First-principles data

r²SCAN run on B19 TiAu [Pmma], (100) surface plane, t_film = 9.2 Å finished: work function φ = 4.29 eV
GGA-PBEsol run on WPd5Cu4 [P4/mmm], neutral W-on-Cu antisite (site 1 of 2), 40-atom cell finished: DOS near E_F (about ±0.4 eV) = 0.663 states/eV per atom
r²SCAN run on Tl2Se3 [C2/c] finished: enthalpy of formation = -0.26 eV/atom
BEEF-vdW run on TaNbGe [Pnma], (001) surface plane, t_film = 12.7 Å finished: DOS near E_F (about ±0.2 eV) = 0.589 states/eV per atom
MS-PBEl run on V3Se2S2 [Cm] (remark: doubtful: it includes the strain energy of another functional's geometry) finished: enthalpy of formation = -0.92 eV/atom
r2SCAN+D3(BJ) run on H4MnSOCl2 [C2] finished: enthalpy of formation = -0.96 eV/atom
GGA-PBEsol run on Bi2Se2Te, selenium-site phosphorus (P_{Se}) (6-fold site) in a sheet, sublattice concentration 1/14 (remark: doubtful) finished: work function φ = 5.36 eV
SevenNet-l3i5 (machine-learned potential) run on Fe5Ni6Cu [Cmmm] finished: bulk modulus = 214 GPa
vdW-DF2 run on Cd4ZnSTe4 [R3m], (11-20) surface plane, t_film = 8.9 Å finished: VBM depth below vacuum = 5.64 eV
optB88-vdW run on BaMg11Zn [C2/m], neutral barium monovacancy (V_{Ba}), 52-site supercell, all Δμ = 0 relative to the elemental phases (remark: doubtful: it includes the strain energy of another functional's geometry) finished: E_form = 2.68 eV
PET-OMAD-S (machine-learned potential) run on PtSi2 [Pnnm], platinum-site tin (Sn_{Pt}), sublattice concentration 1/8 finished: substitutional energy = 2.67 eV
HSE run on Cs6Li9SBr14 [Cm] finished: computed width of the largest electronic gap close to E_F = 2.666 eV, computed energy separation between the highest filled and lowest empty states = 2.317 eV, largest atomic spin magnetic moment = 0.576 μB
rev-vdW-DF2 run on GeHfO3 [R3m], germanium-site silver (Ag_{Ge}), sublattice concentration 1/7 finished: total magnetic moment per cell = 0.998 μB, largest atomic spin magnetic moment = 0.087 μB
optB88-vdW run on A15 Ta3Au [Pm-3n], V substituting for Ta, 1 in 24 finished: DOS near E_F (about ±0.4 eV) = 1.116 states/eV per atom, spin polarization around the Fermi energy = 1.97 %, total magnetic moment per cell = 2.481 μB, largest atomic spin magnetic moment = 0.851 μB
r²SCAN run on In3Ga5P8 [Cm], gallium-site silicon (Si_{Ga}) (site 2 of 5), sublattice concentration 1/15 (remark: doubtful: the moment doesn't fit the electron count, so bands are partly filled on this k-mesh) finished: total magnetic moment per cell = 0.556 μB, largest atomic spin magnetic moment = 0.042 μB
HSE run on Y2Cu2Ga [Cmmm] finished: computed electronic band gap = 0.00 eV